First-principles data

Crystal & System & Theory & Al-N Wiberg bond order (bond to the leaving group) & Intrinsic atomic orbital charge on the central Al [e] & Intrinsic atomic orbital charge on the leaving N [e] \\
\hline
the second transition state in the aqueous cleavage of the Al-N bond of Al(OH)2(H2O)-NHAl(OH)2(H2O) (a cluster model of AlN) by F⁻ & 3 further explicit waters, etchant at 1 mol/L, a path on which the metal first binds the new group; at this point: Al-N breaks & ωB97M-V/SMD//B3LYP-D4 & 0.13 & 1.51 & -1.07 \\